V<sub>2</sub>TaTiO<sub>6</sub> (R3), neutral vanadium on the Ti site, 40-atom simulation cell / PBEsol / density of states within about 0.4 eV of the Fermi energy 0.476 states/eV per atom / spin polarization near E<sub>F</sub> 33.40 % / total magnetic moment per cell 15.2 μB / maximum spin magnetic moment on a single atom 1.398 μB
WV<sub>2</sub> (Fd-3m) / HSE06 / density of states within about 0.4 eV of the Fermi energy 0.418 states/eV per atom
InGa (Cmmm) / WC / density of states within about 0.4 eV of the Fermi energy 0.427 states/eV per atom
Au<sub>3</sub>RhHf<sub>2</sub> (P4mm), neutral Rh vacancy (V<sub>Rh</sub>), 24-atom simulation cell / optB88-vdW / density of states within about 0.4 eV of the Fermi energy 0.419 states/eV per atom
L21 AlCu<sub>2</sub>Ti, substitutional Pd impurity at the Cu site (Pd<sub>Cu</sub>), 1 out of 16 / PBEsol / density of states within about 0.4 eV of the Fermi energy 0.444 states/eV per atom
Ta2WCN2 (P1), neutral W vacancy, 36-atom cell / HSE06 / density of states within about 0.4 eV of the Fermi energy 0.165 states/eV per atom
HgIr<sub>2</sub>O<sub>6</sub> (P-31m), neutral O self-interstitial (O<sub>i</sub>), 27-atom simulation cell / r2SCAN / density of states within about 0.4 eV of the Fermi energy 0.520 states/eV per atom / spin polarization near E<sub>F</sub> -9.76 % / total magnetic moment per cell 7.33 μB / maximum spin magnetic moment on a single atom 0.891 μB
NbWCN (Cm) / PBEsol / density of states within about 0.4 eV of the Fermi energy 0.188 states/eV per atom
Al<sub>3</sub>NiTa<sub>2</sub> (R-3m), substitutional Ag impurity at the Ni site (Ag<sub>Ni</sub>), 1 out of 4 / HSE06 / density of states within about 0.4 eV of the Fermi energy 0.335 states/eV per atom
In<sub>4</sub>AuNi (P4/mmm), neutral Au vacancy (V<sub>Au</sub>), 24-atom simulation cell / HSE06 / density of states within about 0.4 eV of the Fermi energy 0.358 states/eV per atom
Al<sub>4</sub>Ni<sub>2</sub>PtCo (I4/mmm) / r2SCAN / density of states within about 0.4 eV of the Fermi energy 0.340 states/eV per atom / spin polarization near E<sub>F</sub> -6.53 % / maximum spin magnetic moment on a single atom 1.347 μB
TiCu2 (Cmcm), (010) surface, 9.0 Å film / HSE06 / density of states within about 0.4 eV of the Fermi energy 0.432 states/eV per atom